Computed values

r²SCAN+rVV10//rev-vdW-DF2 run on H2_ads → 2 H_ads on Mo(110) (N(CH3)2 precoverage = 4.5 nm⁻²), cell cross-section 1.12 nm^2 (remark: the same calculation in rev-vdW-DF2 missed its lab check on clean surfaces' barriers; the layer rearranges into a higher form than its reference, and a lower one may exist; no saddle, as the path falls straight to the products; the top lies below the separated reactants or products) finished: proposed-path E_max relative to infinitely separated product adsorbates = 1.51 eV, apparent barrier along the proposed path, referenced to the gas-phase reactant = -0.16 eV